Calculations on Co on In's site in zinc-blende InP (F-43m) (in the growth that favours it most) with r2SCAN+rVV10 with HSE06 band edges (remark: further charges may be stable) yield a formation energy for EF in the middle of the band gap of 1.72 eV. Calculations on an O self-interstitial in barium zirconium borate (BaZr(BO3)2) (R-3, no. 148) with r2SCAN with HSE06 band edges (remark: further charges may be stable) yield a trap level Et − Ev (0/2-) of 2.08 eV and a trap depth Ec − Et (0/2-) of 3.98 eV. Calculations on an isolated Zn solute atom in L21 Rh2CuSn with DFT-r2SCAN (remark: it replaces Cu; with a chemical potential of -0.35 eV for the replaced atom) yield a dissolution energy from the elemental solute of -1.23 eV. With r2SCAN with HSE06 band edges, we obtain for a F vacancy in SrSF (Cmce, no. 64) an emission bandwidth at 300 K for hole capture by a center of charge -2 of 0.61 eV. With DFT-r2SCAN, we obtain for a (21-30)-oriented surface of Mg3ReH7 (P63/mmc, no. 194) (terminated by a half layer of H over 2 H (out of Mg2H3), Mg2H (out of Mg2H3), a half layer of H and Mg2Re2, from the bulk band edges) an ionisation energy of 4.90 eV. Calculations on Sn-site Al in 4H-stannic sulfide (P63mc, no. 186) with r2SCAN+rVV10 with HSE06 band edges yield a PL band width W(300 K) for electron capture by the 0 state of 0.45 eV. Calculations on a (100)-oriented surface of Ba2Ir2InSn3 (Cm, no. 8) (terminated by Ba over 2 Sn) with DFT-r2SCAN yield a work function Φ of 2.01 eV. With DFT-r2SCAN, we obtain for a H–O defect pair (H_{i}–O_{i}) in beta-trisilicon tetranitride a metastable trap level Et − Ev (1+/0) of 0.35 eV and a metastable trap level Et − Ev (2-/3-) of 3.63 eV. Calculations on a neutral Te vacancy in tellurium(VI) oxide (TeO3) (R-3c, no. 167) (Te-rich) with DFT-r2SCAN yield an unrelaxed formation energy E_f of 13.15 eV and a ΔM_tot of 2 Bohr magnetons. Calculations on Sr-site Li in SrLuCuS3 (Cmcm, no. 63) (in the growth that favours it most) with r2SCAN with HSE06 band edges yield a defect formation energy ΔHD,q (q = 0, EF = EV) of 1.18 eV and a defect formation energy ΔHD,q (q = -1, EF = EV) of 1.23 eV. Calculations on a neutral O vacancy in eta-carbide-type Zr4Pd2O (O-rich) with DFT-r2SCAN yield a defect formation enthalpy ΔHf of 6.18 eV. With DFT-HSE06, we obtain for a La–Nb defect pair (La_{Zr}–Nb_{Zr}) in monoclinic zirconium(IV) oxide (P21/c, no. 14) (remark: the host may rearrange around La_Zr–Nb_Zr(+2); the host may rearrange around La_Zr(+1)) a binding energy (positive = bound) for (La_{Zr}–Nb_{Zr})^{••} from La_{Zr}^{•} + Nb_{Zr}^{•} of 0.15 eV.